Simulation summary

Task: estimate the HSE06//r2SCAN+rVV10 result for 4H-SiC(11-20) with 22.4 O per nm² adsorbed onto the initially bare surface (1.07 nm² slab cell) (remark: a lower structure may exist; a rebuilt layer, which a real surface needn't reach; r2SCAN+rVV10 missed its lab check on level shifts).
Answer: shift of the vacuum level from the unmodified surface (against the potential deep in the slab) 1.65 eV